Simulation summary

scalar-relativistic r2SCAN gives a neutral In atom interacting with a second neutral In atom in vacuum (lowest electronic state found) a highest occupied orbital energy (0.8 Å apart) of -6.76 eV, a highest occupied orbital energy (0.9 Å apart) of -7.01 eV, a highest occupied orbital energy (1 Å apart) of -7.05 eV, a highest occupied orbital energy (1.1 Å apart) of -5.56 eV, a highest occupied orbital energy (1.2 Å apart) of -5.08 eV and a highest occupied orbital energy (1.3 Å apart) of -5.35 eV.